Crystal; Space group; System; Functional; Remark; Result
gas-phase reaction InI2 → InI + I; -; -; PBE0-D3(BJ); not checked against measurements; "bond dissociation enthalpy at 298 K 107.3 kJ/mol; reaction entropy at 298 K and 1 bar 101 J/(mol K)"
the reaction CH3NC(CH3)NCH* → CH3NC(CH3)N* + CH* on Ru/Si-terminated CsCl-type RuSi(110); -; -; rev-vdW-DF2; not checked against measurements; reaction energy (each species adsorbed separately) 0.14 eV
Pt7Cu; Fm-3m; (110) top surface, current in that plane and perpendicular to [1-10], single crystal with fully diffuse surfaces; r²SCAN + a Boltzmann size-effect model; "not checked against measurements; its bulk resistivity comes from a calculation that missed its lab check"; "thin-film resistivity at 295 K (5 nm thick) 17.6 μΩ cm; thin-film resistivity at 295 K (10 nm thick) 13.6 μΩ cm; thin-film resistivity at 295 K (20 nm thick) 11.6 μΩ cm"
SiHCl2(ads) → SiCl2(ads) + H(ads) on the Cu(111) surface; -; -; rev-vdW-DF2; -; "Si-H distance in the transition state (breaking bond) 2.17 Å; magnitude of the transition state's imaginary frequency (rigid slab) 636 cm-1; net Bader charge on the adsorbate in the transition state -0.11 e; zero-point correction to the forward barrier -0.08 eV"
thiophene adsorbed on bare Si(100), with buckled dimers (p(2×2)); -; non-dissociative adsorption, θ = 0.85 nm⁻²; HSE06-D3//r²SCAN+rVV10; the same calculation in r2SCAN+rVV10 missed its lab check; adsorption energy (negative if bound) -2.52 eV
Zn4SeS3; P-43m; Sb on Se's site, an ordered alloy; DFT-HSE06; "a further charge may be stable; not checked against measurements"; lowest stable charge -1 e
tetragonal (P42/nmc) ZrO2 with Sr on 3.12% of the cation sites and compensating vacancies on 1.56% of the O sites; -; clamped to the polar phase's (111) plane at +3% biaxial strain, in its own lowest orientation, one quasi-random Zr31SrO63 cell; r²SCAN+rVV10; the tetragonal cell is distorted, and is tetragonal only on average; "volume per cation site 34.95 Å³; mean in-plane stress (positive if tensile) 3.9 GPa"
zinc-blende InP; F-43m; O on P's site, charge 0, spin 1/2, about Td symmetry; PBEsol on HSE06 geometries; -; "net spin on all the In atoms 0.45 electrons; net spin on all the O atoms 0.09 electrons; net spin on all the P atoms 0.45 electrons"
alpha-GaN; -; manganese on the gallium site, charge 0, spin 2, about C3v symmetry, nucleus: Mn with 4 N at 1.91 to 2.01 Å, part of the defect and with the most spin; DFT-HSE06; "transition-metal guests' couplings missed their lab check; the orbital term is left out, and may be large"; "isotropic ⁵⁵Mn hyperfine coupling a -100 MHz; axial ⁵⁵Mn hyperfine coupling b (A∥ = a + 2b) -31.0 MHz"
CF3 adsorbed on Co(0001); -; -; optB88-vdW//rev-vdW-DF2; the same calculation in rev-vdW-DF2 missed its lab check; formation energy (against HF(g), CH4(g) and H2(g)) 2.28 eV
reaction Mo((CH3)3CN)2(N(CH3)2)2* → Mo((CH3)3CN)2(CH3NCH2)(N(CH3)2)* + H* on Mo(110) precovered with 4.6 O per nm²; -; 1.75 nm² surface supercell; RPBE//rev-vdW-DF2; -; "energy of the transition state relative to the gas-phase reactant 0.90 eV; energy of the transition state less that on the clean surface, both relative to the gas 0.85 eV"
3C-SiC; #216; magnesium on the carbon site, charge state +4, off-site Mg (interstitial–vacancy-like), free-carrier scattering neglected, defect concentration 1×10²⁰ cm⁻³, 300 K, RTA; r²SCAN + T-matrix and Boltzmann transport; "this method missed its lab check on dopants that give free carriers; the defect's scattering is probably a little low; may not be converged in the phonon mesh"; "phonon frequency (below which 50% of the heat is carried) 1.9 THz; phonon mean free path (below which 50% of the heat is carried) 3800 nm"
amorphous InGaZnO4 with a low mass density of 5.53 g cm⁻³; -; "In atom (neighbours O at 2.05, 2.09, 2.15 and 2.40 Å; nearest metal Ga at 2.89 Å; 1.83 Å from the defect) at an O vacancy (charge +1; the missing O was bonded to 1 In and 2 Ga; nearest metals Ga at 1.7 Å, In at 1.8 Å, Ga at 2.5 Å, Zn at 3.4 Å and In at 3.4 Å)"; DFT-r2SCAN; "a learned potential made the glass; this form is never the stable one in HSE06"; "net s spin on the atom (in its PAW sphere) 0.039 electrons; net p spin on the atom (in its PAW sphere) 0.047 electrons; net d spin on the atom (in its PAW sphere) 0.019 electrons"
an O vacancy in a stack of amorphous HfO2 and amorphous SiO2 between TiN(001) electrodes with 1.7 more O per nm²; -; 4.1 Å from the electrode's outer plane at interface 2 (with the amorphous SiO2), in the amorphous SiO2, at a site bonded to 2 Si, 8.6×10¹³ per cm²; DFT-HSE06; "one site in one model; only its sign was checked against measurements"; shift of the electron barrier (positive if the effective work function rises) 0.11 eV
α-cristobalite SiO2(101) surface with a single-silanol density of 4.9 nm⁻²; -; "reaction O-SiMe2(NMe2)* + H2 → O-SiHMe2* + HNMe2 (co-reactant's ligand exchange; following O-H* + SiMe2(NMe2)2 → O-SiMe2(NMe2)* + HNMe2; the grafted Si is bonded to one O of the surface), surface cell area 1.63 nm²"; transition-state theory on ωB97M-V//r²SCAN+rVV10 with a CCSD(T) cluster correction; r2SCAN+rVV10 missed its lab check on barriers; "log10 of the rate of crossing the barrier in s⁻¹ (from the gas at 1 Torr, per free site, 100 °C) -26.0; log10 of the rate of crossing the barrier in s⁻¹ (from the gas at 1 Torr, per free site, 200 °C) -19.8; log10 of the rate of crossing the barrier in s⁻¹ (from the gas at 1 Torr, per free site, 300 °C) -15.7; log10 of the rate of crossing the barrier in s⁻¹ (from the gas at 1 Torr, per free site, 400 °C) -12.8"
Al; Fm-3m; Y on Al's site; PBEsol + defect scattering theory; -; residual resistivity in the dilute limit 4.56 μΩ cm per at.%
ZnO (P63mc) with Se on 6.25% of the O sites (2.6×10²¹ cm⁻³); -; periodic array of neutral dopants, at the undoped r2SCAN lattice, no spin-orbit coupling; TASK on r²SCAN geometries; "not checked against measurements; the valence band edge is ill-defined"; "computed mean energy of the second-lowest impurity band in the gap (above the valence band edge) 0.32 eV; computed bottom of the second-lowest impurity band in the gap (above the valence band edge) -0.070 eV; computed top of the second-lowest impurity band in the gap (above the valence band edge) 0.64 eV; filling of the second-lowest impurity band in the gap 100 %; share on Se of the second-lowest impurity band in the gap 30 %; share on Se's neighbors of the second-lowest impurity band in the gap 26 %"
(0001)-oriented α-Al2O3 with a hydroxylated surface (15.3 bridging OH sites/nm²); -; "band of the bend of CH bonded to two C (mixed with the bend of CH bonded to two C and Hf; the 7th highest in wavenumber of 7 such; 2 modes per cell) at the reacting site after the step O-H* + Hf(MeCp)2Me(OMe) → O-Hf(MeCp)2(OMe)* + CH4, 1.4 nm² supercell"; rev-vdW-DF2; "such values missed their lab check in r2SCAN+rVV10; the product may have lower forms"; harmonic wavenumber (intensity-weighted mean) 725 cm-1
ordered Hf0.5Zr0.5O2; #2; boron on the hafnium site, ordered alloy, chemical potentials vs. elemental references: 0 eV (B), 0 eV (Hf); r²SCAN with HSE06 band edges; not checked against measurements; "formation energy with Fermi level at valence band top (charge +3) 5.25 eV; formation energy with Fermi level at valence band top (charge +2) 6.15 eV; formation energy with Fermi level at valence band top (charge +1) 7.01 eV; formation energy with Fermi level at valence band top (charge -1) 8.40 eV; formation energy with Fermi level in mid gap 5.71 eV"
gaseous SbOCl3⁻; -; doublet, anion of: trichlorooxoantimony; ωB97X-D3(BJ); -; "Hirshfeld charge on the Sb atom 0.46 e; Hirshfeld charge on the O atom -0.51 e; least positive Hirshfeld charge on one Cl atom -0.34 e; most positive Hirshfeld charge on one Cl atom -0.26 e; Hirshfeld spin population on the Sb atom 0.31; Hirshfeld spin population on the O atom 0.17"
CoSi2; #225; freestanding 0.71 nm thick membrane with (100) surface orientation, made, 5-atomic-layer slab, Si termination on both surfaces, 300 K, current ∥ [011], atomic-sphere projection; DFT-r2SCAN; -; "share of the ballistic conductance (layer 1 from the top, Si) 17.3 %; share of the ballistic conductance (layer 2 from the top, Co) 29.9 %; share of the ballistic conductance (layer 3 from the top, Si) 5.6 %"
wurtzite GaN with Zn on 4.17% of the cation sites and O on 4.17% of the anion sites; -; stress-free, one quasi-random Ga46Zn2N46O2 cell; DFT-PBEsol; not checked against measurements; longitudinal sound speed along c at open circuit 7.87 km/s
CH2-bridged OSG (SiCOH) with CH2 at 25% of the bridging sites (modeled as Si32C16O48H32); -; one N2 molecule, most stable site in a single supercell, center 2.8 Å from the nearest unperturbed host atom, shortest guest–host distance d(N–H) = 2.88 Å; PBE0-D3(BJ) on r²SCAN+rVV10 geometries; "not checked against measurements; the glass is a bond-switching model"; solution energy (from the free gas, negative if bound) -0.25 eV
dissociative attachment process e + CF3COOH → H⁻ + CF3CO2 in the gas phase; -; parent molecule: trifluoroacetic acid; CCSD(T)//ωB97X-D3(BJ); not checked against measurements; thermochemical threshold energy at 0 K 4.10 eV
Al2Ti; Cmmm; 0.2 at.% excess Al, with the a axis shorter than b; PBEsol + dilute-defect thermodynamics; the same calculation in r2SCAN missed its lab check on diffusion in compounds; "effective activation energy at 300 °C of diffusion by the Al vacancy, formation plus migration (along b) 3.69 eV; effective activation energy at 300 °C of diffusion by the Ti vacancy, formation plus migration (along b) 3.04 eV; effective activation energy at 300 °C of diffusion by the Ti antisite-vacancy pair, formation plus migration (along b) 6.00 eV; effective activation energy at 300 °C of diffusion by the Al interstitial, formation plus migration (along b) 5.27 eV"
elementary step WF6* + SiCl3* → WF5* + SiCl3F* on Si-terminated tetragonal WSi2(112); -; -; optB88-vdW//rev-vdW-DF2; "the same calculation in rev-vdW-DF2 missed its lab check; a much lower path may exist; further bonds break past the saddle"; activation barrier from the separately adsorbed reactants 1.66 eV
*SiClI3 → *SiClI2 + *I on the Co/Si-terminated CoSi(100) facet; -; -; r²SCAN+rVV10//rev-vdW-DF2; "the same calculation in rev-vdW-DF2 missed its lab check; an adsorbate has partly split; the slab's lower magnetic state isn't used"; activation barrier from the adsorbed reactant 0.03 eV
vacancy-compensated Al-doped Pca2₁ HfO2, Al on 6.25% of cation sites and vacancies on 1.56% of O sites; -; biaxially strained (0%) (111) film, single Hf30Al2O63 SQS, coherent polarization reversal, O-crossing path through Pbcm (cation planes traversed); DFT-r2SCAN; "the same calculation in r2SCAN+rVV10 missed its lab check; real films switch at far lower fields"; "intrinsic coercive field from the path's steepest slope (forward) 19.7 MV/cm; intrinsic coercive field from the path's steepest slope (backward) 17.7 MV/cm"
free-standing (101) slab of tetragonal (P42/nmc) HfO2 with 6 cation layers; -; indexed on a 3.6 × 3.6 × 5.2 Å cell, bare, doped with 1 Ta for Hf and 1 N for O per 45 Å² cell, dopants in the outermost cation layer; r²SCAN on r²SCAN+rVV10 geometries; "not checked against measurements; the doped film is only metastable"; "solution energy (taking up monoclinic TaON and giving off monoclinic HfO2) 0.226 eV per Ta; change on doping in the vacuum-level step (face near the dopants minus far face) 0.08 eV"
Al3Sc; #221; unsupported nanowire of diameter 2.16 nm with its axis along [100], made, Al66Sc22 per period, 88 atoms in total; PBEsol on rescaled r²SCAN geometries; this method missed its lab check on elements' work functions; work function 3.92 eV
(Si2Ga)≡N• dangling bond near the Si3N4/polar GaN interfaces; -; 1.4 Å into amorphous Si3N4 from interface 1 (Ga face, (0001), of GaN); DFT-HSE06; one site in one model; "net spin moment (charge state 0) 1 μB; length of the N atom's shortest bond, to Si (charge state 0) 1.778 Å; intrinsic atomic orbital (IAO) charge of the N atom (charge state 0) -0.68 e; largest Hirshfeld spin of one atom, on N (charge state 0) 0.66 μB"
tetragonal PbTiO3; #99; interstitial silicon, atoms exchanged with reservoirs of the pure elements; rev-vdW-DF2 with HSE06 band edges; "a lower state may be missing; an unsure finite-size correction; not checked against measurements"; "formation energy with Fermi level in mid gap -0.66 eV; most stable charge with Fermi level in mid gap 4 e"